Computed values

* PtAl6Ge2 [P-62m]: r2SCAN ΔEf -0.24 eV/atom